Simulation summary

DFT (r2SCAN) run on intermetallic La2NiPtCu4 (space group Pm), 1 + 1 superlattice finished: average distance between Ni and its 10 nearest neighbours = 2.730 Å, average distance between Pt and its 10 nearest neighbours = 2.789 Å
DFT (r2SCAN) run on nickel iridium germanide (NiIrGe2) (space group P21/c), 2 + 2 superlattice finished: average distance between Ni and its 10 nearest neighbours = 2.617 Å, average distance between Ir and its 10 nearest neighbours = 2.682 Å